Within PBEsol on HSE06 geometries, Zn on Ga's site next to interstitial H in InGaZnO4 (P2/m) (Ga and Zn ordered in rows, charge +1, spin 1/2, about C1 symmetry, nucleus: In with 6 O at 2.15 to 2.24 Å, 4.66 Å from the atom with the most spin) (remark: the isotropic part lacks core polarization) is found to have an isotropic hyperfine coupling constant a_iso for ¹¹⁵In of -31.1 MHz and an anisotropic ¹¹⁵In hyperfine interaction constant b (A∥ = a + 2b) of 0.56 MHz.
Within r2SCAN on HSE06 geometries, interstitial O next to interstitial O in bixbyite In2O3 (Ia-3) (charge +1, spin 1/2, about C1 symmetry, nucleus: In with 6 O at 2.13 to 2.24 Å, 4.89 Å from the atom with the most spin) (remark: the isotropic part lacks core polarization) is found to have an isotropic hyperfine coupling constant a_iso for ¹¹⁵In of -7.26 MHz and an anisotropic ¹¹⁵In hyperfine interaction constant b (A∥ = a + 2b) of 0.70 MHz.